| Compound | Symmetry | Theory | Work function Φ [eV] |
|---|---|---|---|
| (103) YB2C2 surface | No. 140 | DFT (r2SCAN) | 3.02 |